Computed values

Compound  Space group  Case  Method  Distance between the Al-Al neighbours that the load stretches most (at 17.5% shear strain) [Å]  Distance between the Al-Al neighbours that the load stretches most (at 21% shear strain) [Å]
cubic Al3Sc (scandium trialuminide)  Pm-3m  L1₂, (001) plane, [100] shear direction, other stresses zero  r2SCAN meta-GGA  3.232  3.316